DFT results

According to r²SCAN+rVV10, C14H12FNO2 (Pc) has a V/N of 9.3 Å3/atom.
At the r2SCAN level, RaSr$_{2}$F$_{6}$ (I4/mmm) shows an electron effective mass of 0.60 m₀.
According to r2SCAN, Ca$_{6}$In$_{5}$Al (Cmmm) has a V/N of 27.8 Å3/atom.
According to HSE06, VO(HPO$_{4}$)·4H$_{2}$O (P-1) has a maximum magnitude of the atomic-sphere moment μ(V) of 0.72 μB and a maximum magnitude of the atomic-sphere moment μ(O) of 0.12 μB.
According to r2SCAN, CaZn$_{5}$Al$_{2}$ (Immm) has a 400–700 nm absorption cross section per volume of a sphere in water in the small-particle limit of 11 μm²/μm³ and a 700–1350 nm absorption cross section per volume of a sphere in water in the small-particle limit of 4.4 μm²/μm³.
According to r2SCAN, Zr$_{3}$Zn$_{3}$N (Fd-3m) has a stiffness coefficient c$_{11}$ of 258 GPa, a stiffness coefficient c$_{12}$ of 80.2 GPa and a stiffness coefficient c$_{44}$ of 84.8 GPa.
According to r2SCAN, Y3MgRhIr2Sn2 (Amm2) has a worst-axis resistivity scaling figure of merit ρ$_{0}$ × λ of 48.4 ×10⁻¹⁶ Ω m².
According to HSE06, Li$_{3}$Nd$_{2}$HoS$_{6}$ (C2/m) (remark: 4f levels left out) has a computed smallest direct band-gap energy E$_{g}$,dir of 3.19 eV.
According to r2SCAN, Au$_{3}$ZnGa (P2$_{1}$/m) has an Au 5d orbital occupancy per atom of 9.7, an E$_{F}$-referenced center of mass of the occupied Au 5d partial DOS of -4.88 eV, a Zn 3d orbital occupancy per atom of 10, an E$_{F}$-referenced center of mass of the occupied Zn 3d partial DOS of -7.71 eV, a Ga 4s orbital occupancy per atom of 1.5 and an E$_{F}$-referenced center of mass of the occupied Ga 4s partial DOS of -6.34 eV.
At the r2SCAN level, Ru$_{2}$RhAl$_{3}$ (Cmmm) shows a K$_{0}$ of 219 GPa.
According to r2SCAN, ZrPd8Cu2 (C2/m) has a 400–700 nm absorption cross section per volume of a sphere in water in the small-particle limit of 14 μm²/μm³ and a 700–1350 nm absorption cross section per volume of a sphere in water in the small-particle limit of 3.4 μm²/μm³.
According to r2SCAN, Li$_{2}$CuPa$_{2}$S$_{6}$ (C2/m) has a total magnetic moment per atom of 0.00 μB/atom.
At the r2SCAN level, Sc$_{2}$Si (P4/nmm) shows an E$_{form}$ of -0.65 eV per atom.
According to r2SCAN, RhNb$_{3}$Te$_{6}$ (P6$_{3}$22) has a shortest Rh–Te bond length of 2.70 angstrom and a shortest Nb–Te bond length of 2.79 angstrom.
At the r2SCAN level, PtCuZn$_{2}$ (Pmmn) shows a real part of the dielectric function at 633 nm of -14 and an imaginary part of the relative permittivity at 633 nm of 8.8.
At the r²SCAN+rVV10 level, BaSrZn$_{2}$ (R3m) (remark: metallic, and in good metals electrons carry most of the heat) shows a Pugh ratio (K/G) of 2.23, a longitudinal elastic wave velocity (v$_{l}$) of 2.56 km s⁻¹, a transverse acoustic velocity of 1.35 km s⁻¹, an average elastic wave velocity v$_{m}$ of 1.51 km s⁻¹, a Debye characteristic temperature of 136 K and a minimum lattice thermal conductivity κ$_{min}$ of 0.27 W/(m·K).
According to r2SCAN, Ba$_{2}$Pd$_{6}$BSb (R-3m) has a stiffness coefficient c$_{11}$ of 120 GPa, a stiffness coefficient c$_{12}$ of 66.1 GPa, a stiffness coefficient c$_{13}$ of 75.9 GPa, a stiffness coefficient c$_{33}$ of 122 GPa, a stiffness coefficient c$_{44}$ of 35.4 GPa and a stiffness coefficient c$_{14}$ of -5.8 GPa.
According to r²SCAN shifted to the HSE06 gap, Ba₂TbTaO₆ (Fm3̄m) (remark: 4f levels left out) has a static index of refraction (electronic only) of 2.01, a high-frequency dielectric constant ε$_{∞}$ of 4.05, a n(589 nm) of 2.05, a reciprocal dispersive power of 36, a direct absorption onset at α = 1 μm⁻¹ of 5.15 eV and a computed onset energy in excess of the band gap E$_{g}$ of 0.20 eV.
According to r²SCAN shifted to the HSE06 gap, Cs$_{2}$NaAu$_{3}$(CN)$_{6}$ (P6$_{3}$/mmc) has an ordinary refractive index at 589 nm of 1.87 and a n$_{c}$(589 nm) of 2.04.
At the r²SCAN+rVV10 level, NiPt$_{2}$Te$_{6}$ (C2/m) shows an E$_{form}$ of -0.33 eV per atom.
According to r²SCAN+rVV10, C$_{8}$H$_{6}$N$_{4}$OS (P-1) has a formation energy relative to the convex hull of 350 meV per atom, an E$_{coh}$ of 4.98 eV per atom and a mass density of 1.62 g/cm³.
At the r²SCAN+rVV10 level, fibrous red phosphorus shows a formation energy relative to the convex hull of 0.0 meV per atom, an E$_{coh}$ of 3.55 eV per atom and a mass density of 2.32 g/cm³. In experiments on P (molecular P4), the density is 1.82 g/cm³. In experiments on P (phase not stated), the cohesive energy is 3.43 eV per atom (0 K).
At the r2SCAN level, NaCaAlSi$_{2}$O$_{7}$ (P2$_{1}$) shows a mean net atomic charge of Na from Bader analysis of 0.90 e, a mean net atomic charge of Ca from Bader analysis of 1.66 e, a mean net atomic charge of Al from Bader analysis of 2.58 e, a mean net atomic charge of Si from Bader analysis of 3.31 e and a mean net atomic charge of O from Bader analysis of -1.68 e.
At the r²SCAN shifted to the HSE06 gap level, LiTl$_{2}$SbO$_{6}$ (R3) shows a static index of refraction (electronic only) of 2.18, a high-frequency dielectric constant ε$_{∞}$ of 4.76, a n(589 nm) of 2.33, a Δn(λ → ∞) of 0.114, a birefringence (λ = 589 nm) of 0.115 and a direct absorption onset at α = 1 μm⁻¹ of 2.59 eV.
At the r2SCAN level, BaIr$_{2}$Ge$_{2}$ (P2$_{1}$/c) shows a Ba 5p orbital occupancy per atom of 6.0, an E$_{F}$-referenced center of mass of the occupied Ba 5p partial DOS of -13.63 eV, an Ir 5d orbital occupancy per atom of 8.2, an E$_{F}$-referenced center of mass of the occupied Ir 5d partial DOS of -2.94 eV, a Ge 4s orbital occupancy per atom of 1.5 and an E$_{F}$-referenced center of mass of the occupied Ge 4s partial DOS of -9.32 eV.
At the r²SCAN+rVV10 level, Cs$_{2}$PuBr$_{4}$Cl$_{2}$ (C2/m) shows an E$_{form}$ of -2.05 eV per atom.
At the r2SCAN level, Y$_{7}$In$_{3}$C$_{2}$ (Cmmm) shows a N_4d(E$_{F}$) of Y in states/(eV·Y atom) of 0.71, a N_5s(E$_{F}$) of In in states/(eV·In atom) of 0.028, a N_5p(E$_{F}$) of In in states/(eV·In atom) of 0.50 and a N_2p(E$_{F}$) of C in states/(eV·C atom) of 0.10.
At the r²SCAN+rVV10 level, K$_{4}$GeBr$_{6}$ (P4/mnc) shows a mean Bader basin volume V$_{Bader}$ of K of 21.8 Å^3, a mean Bader basin volume V$_{Bader}$ of Ge of 17.8 Å^3 and a mean Bader basin volume V$_{Bader}$ of Br of 40.4 Å^3.
According to r2SCAN, Hf$_{3}$RhC (Cmcm) has an unscreened Drude plasma frequency ħω_p of 2.80 eV, an unscreened plasma energy (minimum over polarisation directions) of 2.09 eV, a ħω of the lowest plasmon of 15.74 eV, a plasmonic figure of merit −ε′/ε″ at 633 nm of 0.06, an absorptance averaged over the solar spectrum in the opaque limit of 44 % and a visible transmittance T$_{vis}$ at a film thickness of 10 nm of 27 %.
At the r2SCAN level, YZr$_{2}$Ru (Immm) shows an electric field gradient V$_{zz}$ at Ru of 6.03 ×10²¹ V/m², a quadrupole asymmetry parameter for ruthenium of 0.83, an unsigned quadrupole coupling constant (QCC) of Ru of 67.1 MHz and a highest-frequency Ru NQR line of 18.2 MHz.
According to r²SCAN+U+rVV10, MnScCl6 (C2) has an E$_{form}$ of -1.82 eV per atom.
According to r2SCAN, VWB$_{2}$ (Amm2) has a mean net atomic charge of V from Bader analysis of 1.17 e, a mean net atomic charge of W from Bader analysis of 0.67 e and a mean net atomic charge of B from Bader analysis of -0.92 e.